Computed values

Task: estimate the DFT (r2SCAN) result for an In atom (with a share of the trapped electrons; neighbours O at 2.06, 2.13 and 2.32 Å; nearest metal In at 2.83 Å; 2.84 Å from the defect) at interstitial H (charge -1; as a hydroxyl; nearest metals Ga at 2.4 Å, Zn at 2.4 Å, Ga at 2.6 Å, In at 2.8 Å and Zn at 2.9 Å) in a-In–Ga–Zn–O with cation ratio In:Ga:Zn = 2:2:1 (remark: such values missed their lab check, which had only other elements; a learned potential made the glass; it may ionize in a larger cell; metals trap two of the electrons, and in HSE06 such forms are almost never as stable as charge +1).
Answer: quadrupole coupling constant C_Q of ¹¹⁵In -349 MHz and EFG asymmetry parameter η 0.82

Task: estimate the HSE06 on r2SCAN geometries result for an In atom (bonded to 5 O at 2.10 to 2.19 Å) in InGaZnO₄ in a low-density amorphous state at 5.24 g/cm³ (defect-free, quenched sample 8) (remark: such values missed their lab check, which had only other elements; a learned potential made the glass).
Answer: quadrupole coupling constant C_Q of ¹¹⁵In 355 MHz

Task: estimate the HSE06 on r2SCAN geometries result for an In atom (bonded to 5 O; 2.83 Å from the defect) at an O vacancy holding one H (charge -1; as H on metal; the missing O was bonded to 2 In and 1 Ga; nearest metals Ga at 2.0 Å, In at 2.7 Å, In at 3.0 Å, In at 3.1 Å and In at 3.4 Å) in a-In–Ga–Zn–O with cation ratio In:Ga:Zn = 10:1:1 (remark: such values missed their lab check, which had only other elements; a learned potential made the glass; it may ionize in a larger cell; metals trap two of the electrons, and in HSE06 such forms are almost never as stable as charge +1; includes a lasting rearrangement of the glass).
Answer: quadrupole coupling constant C_Q of ¹¹⁵In -194 MHz

Q: What does DFT (r2SCAN) give for an In atom (bonded to 6 O; 2.67 Å from the defect) at an O vacancy (charge +2; the missing O was bonded to 3 In and 1 Zn; nearest metals Zn at 2.1 Å, In at 2.4 Å, In at 2.7 Å, In at 2.8 Å and Ga at 3.2 Å) in a-In–Ga–Zn–O with cation ratio In:Ga:Zn = 4:1:1 (remark: such values missed their lab check, which had only other elements; a learned potential made the glass; includes a lasting rearrangement of the glass)?
A: The quadrupole coupling constant C_Q of ¹¹⁵In is 135 MHz and the EFG asymmetry parameter η is 0.43.

Task: estimate the HSE06 on r2SCAN geometries result for an In atom (bonded to 6 O; 3.19 Å from the defect) at interstitial H (charge +1; as a hydroxyl; nearest metals In at 2.3 Å, In at 2.5 Å, In at 2.6 Å, Ga at 2.6 Å and In at 3.2 Å) in a-In–Ga–Zn–O with cation ratio In:Ga:Zn = 5:1:3 (remark: such values missed their lab check, which had only other elements; a learned potential made the glass).
Answer: quadrupole coupling constant C_Q of ¹¹⁵In -210 MHz

Q: What does LAK on r2SCAN geometries give for an In atom (bonded to 5 O; 3.96 Å from the defect) at interstitial H (charge -1; as H on metal; nearest metals Zn at 1.6 Å, Zn at 1.7 Å, Ga at 3.1 Å, In at 3.3 Å and In at 3.3 Å) in amorphous In-Ga-Zn oxide (In:Ga:Zn = 3:1:2) (remark: such values missed their lab check, which had only other elements; a learned potential made the glass; usually not the lowest form at this charge)?
A: The quadrupole coupling constant C_Q of ¹¹⁵In is 323 MHz.

Q: What does DFT (r2SCAN) give for an In atom (bonded to 5 O and 1 H; to 5 O without the defect; 2.12 Å from the defect) at interstitial H (charge -1; as H on metal; nearest metals In at 1.9 Å, In at 2.1 Å, In at 2.9 Å, In at 3.2 Å and In at 3.7 Å) in amorphous In-Ga-Zn oxide (In:Ga:Zn = 3:1:1) (remark: such values missed their lab check, which had only other elements; a learned potential made the glass; usually not the lowest form at this charge; includes a lasting rearrangement of the glass)?
A: The quadrupole coupling constant C_Q of ¹¹⁵In is 146 MHz and the EFG asymmetry parameter η is 0.42.

Task: estimate the HSE06 on r2SCAN geometries result for an In atom (bonded to 6 O at 2.09 to 2.47 Å) in amorphous In-Ga-Zn oxide (In:Ga:Zn = 1:2:1) (defect-free, quenched sample 3) (remark: such values missed their lab check, which had only other elements; a learned potential made the glass; the sign means little, as η is near 1).
Answer: quadrupole coupling constant C_Q of ¹¹⁵In -127 MHz

Q: What does LAK on r2SCAN geometries give for an In atom (bonded to 5 O at 2.04 to 2.40 Å) in a-In–Ga–Zn–O with cation ratio In:Ga:Zn = 2:1:2 (defect-free, quenched sample 4) (remark: such values missed their lab check, which had only other elements; a learned potential made the glass)?
A: The quadrupole coupling constant C_Q of ¹¹⁵In is 254 MHz.

Q: What does DFT (r2SCAN) give for an In atom (bonded to 5 O; to 6 O without the defect; 2.83 Å from the defect) at an O vacancy holding one H (charge -1; as H on metal; the missing O was bonded to 2 In, 1 Ga and 1 Zn; nearest metals In at 1.5 Å, In at 1.8 Å, In at 2.6 Å, In at 2.8 Å and Ga at 3.4 Å) in amorphous In-Ga-Zn oxide (In:Ga:Zn = 2:3:1) (remark: such values missed their lab check, which had only other elements; a learned potential made the glass; metals trap two of the electrons, and in HSE06 such forms are almost never as stable as charge +1)?
A: The quadrupole coupling constant C_Q of ¹¹⁵In is -220 MHz and the EFG asymmetry parameter η is 0.41.

Task: estimate the HSE06 on r2SCAN geometries result for an In atom (bonded to 5 O; to 6 O without the defect; 2.44 Å from the defect) at interstitial H (charge +1; as a hydroxyl; nearest metals Zn at 2.3 Å, In at 2.4 Å, Ga at 2.5 Å, Zn at 2.7 Å and In at 3.0 Å) in a-In–Ga–Zn–O with cation ratio In:Ga:Zn = 4:2:3 (remark: such values missed their lab check, which had only other elements; a learned potential made the glass; includes a lasting rearrangement of the glass).
Answer: quadrupole coupling constant C_Q of ¹¹⁵In -273 MHz

Q: What does HSE06 on r2SCAN geometries give for an In atom (bonded to 6 O at 2.09 to 2.25 Å) in amorphous indium-gallium oxide (3:1 In:Ga) (defect-free, quenched sample 4) (remark: such values missed their lab check, which had only other elements; a learned potential made the glass)?
A: The quadrupole coupling constant C_Q of ¹¹⁵In is 138 MHz.